First-principles data

Ga$_3$AlP$_3$Sb(11$\bar{2}$0) surface (R3m), 9.9 Å thick film
functional: r2SCAN
surface energy σ: 0.69 J/m²